We ran r²SCAN+U+rVV10 on MnFe2Cl8 [C2/m] and found that its nearest-neighbour Fe–Cl distance is 2.15 Å and its nearest-neighbour Mn–Cl distance is 2.53 Å.

We ran r2SCAN meta-GGA on Ag2CuTe2S6 [C2/m] and found that its nearest-neighbour Cu–S distance is 2.31 Å, its nearest-neighbour Te–S distance is 2.59 Å and its nearest-neighbour Ag–S distance is 2.66 Å.

When Cr₂La₂O₇Ra [No. 139] is calculated with r²SCAN+U, the nearest-neighbour Cr–O distance is 1.99 Å, the nearest-neighbour La–O distance is 2.37 Å and the nearest-neighbour Ra–O distance is 2.80 Å.

When NaLiSe [Pnma] is calculated with r²SCAN shifted to the HSE06 gap, the RI at 589 nm (along a) is 2.17, the n (E ∥ b, λ = 589 nm) is 2.15 and the index of refraction along c at a wavelength of 589 nm is 2.17.

When SrScPt2Zn [I-4m2] is calculated with r2SCAN meta-GGA, the D(EF) with spin-orbit interaction is 0.45 per eV per atom.

We ran r2SCAN meta-GGA on AgF₆KPd [No. 149] and found that its formation energy is -1.8 eV atom⁻¹.

We ran r2SCAN meta-GGA on Ce₂N₆VW [No. 14] and found that its Ce 5d PDOS at EF (states/eV/Ce atom) is 0.041, its Ce 4f PDOS at EF (states/eV/Ce atom) is 0.81, its V 3d PDOS at EF (states/eV/V atom) is 0.83, its W 5d PDOS at EF (states/eV/W atom) is 0.39 and its N 2p PDOS at EF (states/eV/N atom) is 0.070.

When NbS2 [P-6m2] is calculated with r²SCAN+rVV10, the plasma energy is 1.70 eV, the rms electron group velocity at EF is 2.00 ×10⁵ m/s, the ρλ is 45.9 ×10⁻¹⁶ Ω m², the smallest intraband plasma frequency is 1.11 eV, the ωp,max is 1.93 eV and the resistivity × MFP along the best axis is 34.9 ×10⁻¹⁶ Ω m².

We ran r2SCAN meta-GGA on GeRhSi₂Sr [No. 107] and found that its density of states at the Fermi level is 0.35 per eV per atom.

We ran r²SCAN+SOC on H₃KO₈Se₂ [No. 14] and found that its VB spin splitting is 0.00 meV, its coefficient α of the SOC-induced valence-band spin splitting is 0.00 eV Å, its conduction band spin-splitting energy is 0.00 meV and its spin-splitting parameter α of the conduction band is 0.00 eV Å.

We ran r2SCAN meta-GGA on La₃PtRu [No. 62] and found that its ρλ product along the least favorable axis is 34.0 ×10⁻¹⁶ Ω m².

When CaMnO₄₈P₁₂Ti₈ [No. 148] is calculated with r²SCAN+U, the energy above the hull (EAH) is 0.0 meV/atom and the density ρ is 2.99 g cm⁻³.

When KSb2(PO4)(SO4)2 [P-1] is calculated with r2SCAN meta-GGA, the shear modulus is 17.6 GPa, the modulus of elasticity in tension is 44.3 GPa, the ν is 0.26, the density ρ is 3.68 g cm⁻³, the bulk modulus under hydrostatic loading is 27.7 GPa and the universal elastic anisotropy index is 1.3.

We ran HSE06 hybrid DFT on NaMoO3F [P21/m] and found that its calculated Eg is 4.8 eV.

We ran r²SCAN shifted to the HSE06 gap on KLi₂NaO₈S₂ [No. 19] and found that its E_onset (direct absorption, α = 1/μm) is 8.67 eV, its calculated onset energy in excess of the band gap Eg is 1.32 eV, its E_onset (direct absorption, α = 10/μm) is 9.49 eV, its direct absorption coefficient at 589 nm is 0.00 per μm and its limiting efficiency of a 0.5-micrometre-thick solar cell based on the direct absorption spectrum is 0.0 %.

We ran r2SCAN meta-GGA on Al₂Au₇Zn [No. 139] and found that its mean Bader basin volume V_Bader of Au is 22.0 Å^3, its mean Bader basin volume V_Bader of Zn is 12.0 Å^3 and its mean Bader basin volume V_Bader of Al is 5.5 Å^3.

When Ta2V4Co3C3 [C2/c] is calculated with r2SCAN meta-GGA, the mean atoms-in-molecules (AIM) charge on Ta is 1.39 e, the mean atoms-in-molecules (AIM) charge on V is 1.21 e, the mean atoms-in-molecules (AIM) charge on Co is -0.74 e and the mean atoms-in-molecules (AIM) charge on C is -1.80 e.

When Ba₅Br₂Ge₂ [No. 64] is calculated with r²SCAN+rVV10, the electron effective mass m* is 0.25 m_e.

When Hf₃Sn [No. 194] is calculated with r2SCAN meta-GGA, the colour parameter L* is 76, the CIE 1976 a* coordinate is 2, the b* (CIELAB color) is 2 and the C* is 3.

We ran r2SCAN meta-GGA on Cs2NaCdF6 [Fm-3m] and found that its mean Bader basin volume V_Bader of Cs is 31.9 Å^3, its mean Bader basin volume V_Bader of Na is 8.2 Å^3, its mean Bader basin volume V_Bader of Cd is 12.6 Å^3 and its mean Bader basin volume V_Bader of F is 15.5 Å^3.

When Al₅Pd₂Zr [No. 139] is calculated with r2SCAN meta-GGA, the interband ε2 averaged over 800–2500 nm is 25.

When Ti5Mo4Pd [P4/mmm] is calculated with r2SCAN meta-GGA, the volume is 16 Å³ per atom.

We ran r²SCAN+rVV10 on Sr3CaPt [C2/c] and found that its formation energy is -0.4 eV atom⁻¹.

We ran r²SCAN+rVV10 on C3H3AgN2 [Pbca] and found that its H 1s electron count per atom (filled states) is 0.7 and its occupied H 1s band center relative to the valence band maximum is -6.89 eV.